Within DFT-r2SCAN, Y2Mo3O12 in R-3c is found to have a formation energy from the elements of -2.72 eV atom⁻¹.
Mo1 Zn1 in Amm2 was studied in r2SCAN+rVV10, where its formation energy from the elements equals 0.06 eV atom⁻¹.